Computed values

Formula & Space group & Functional & Enthalpy of formation [eV atom⁻¹] \\
\hline
YBi2MnO6 & P1 & r2SCAN+U & -2.12 \\
Tl₂CuCdF₆ & I4/mmm & r2SCAN+U & -2.10 \\
ErHPo & P-6m2 & r²SCAN & -1.07 \\
Fr2AuBr7 & I4/mmm & r2SCAN+rVV10 & -0.97 \\